Computed values

Ca1 P2 Pd1 Rh1 (I-4m2, No. 119) (fixed CaPdNiP2 cell) was studied in r2SCAN, where its nearest-neighbor distance averaged over all atoms equals 2.421 Å and its avg. NN distance at the Rh site (4 neighbors) equals 2.406 Å.

RbAu (Fm-3m) (on the lattice of CsAu) was studied in HSE06, where its nearest-neighbor distance averaged over all atoms equals 3.722 Å and its avg. NN distance at the Rb site (6 neighbors) equals 3.722 Å.

Within r2SCAN, Ba1 Hf1 Sb2 (R-3m, No. 166) (fixed BaHfAs2 cell) is found to have a nearest-neighbor distance averaged over all atoms of 2.907 Å and an avg. NN distance at the Sb site (3 neighbors) of 2.811 Å.

Within r²SCAN+rVV10, S2 Se1 Te1 W2 (Cm, No. 8) (ε = +1% along [001], all other strain components zero) is found to have a nearest-neighbor distance averaged over all atoms of 2.483 Å, a shortest W nearest-neighbour distance of 2.394 Å and a first-shell W bond distance (max.) of 2.715 Å.

Within r2SCAN, Ge1 O8 Si1 Ti2 (I-4m2, No. 119) (fixed Sn2SiGeO8 cell) is found to have a nearest-neighbor distance averaged over all atoms of 1.768 Å and a mean first-shell distance at the Ti site of 2.119 Å.

Al3 As2 In1 Sb2 (R3m, No. 160) (fixed InGa3Sb2As2 cell) was studied in r2SCAN, where its nearest-neighbor distance averaged over all atoms equals 2.532 Å and its avg. NN distance at the Al site (4 neighbors) equals 2.586 Å.

Within r2SCAN, Ba1 Sn2 Te4 Tl2 (C2/m, No. 12) (ε = +3% along [010], all other strain components zero) is found to have a nearest-neighbor distance averaged over all atoms of 3.095 Å, a shortest Ba nearest-neighbour distance of 3.444 Å and a first-shell Ba bond distance (max.) of 3.523 Å.

Ac1 Ag2 B1 S4 (I222, No. 23) (ε = -3.6% along [100], all other strain components zero) was studied in r2SCAN, where its nearest-neighbor distance averaged over all atoms equals 2.217 Å, its shortest Ag nearest-neighbour distance equals 2.512 Å and its first-shell Ag bond distance (max.) equals 2.541 Å.

Within r2SCAN, Ge1 Pt2 (P6_3/mmc, No. 194) (fixed Ni2Ge cell) is found to have a nearest-neighbor distance averaged over all atoms of 2.370 Å and a mean first-shell distance at the Pt site of 2.564 Å.

ordered In0.5Al0.5N (R-3m, No. 166) ((11-20) biaxial strain, ε_∥ = +1.6%, ε_⊥ = 0) was studied in r2SCAN, where its nearest-neighbor distance averaged over all atoms equals 2.154 Å, its shortest N nearest-neighbour distance equals 2.100 Å and its first-shell N bond distance (max.) equals 2.315 Å.

germanium (Ge) (Cmmm, No. 65) was studied in PBEsol, where its nearest-neighbor distance averaged over all atoms equals 2.639 Å, its lattice constant b equals 4.878 Å, its length of lattice vector c equals 2.639 Å and its mean first-shell distance at the Ge site equals 2.870 Å.

CoAsO4 (C2/m) (+2.4% biaxial strain in the (100) plane, other dimensions held) was studied in r²SCAN+D3(BJ), where its nearest-neighbor distance averaged over all atoms equals 1.870 Å, its shortest As nearest-neighbour distance equals 1.825 Å and its first-shell As bond distance (max.) equals 1.915 Å.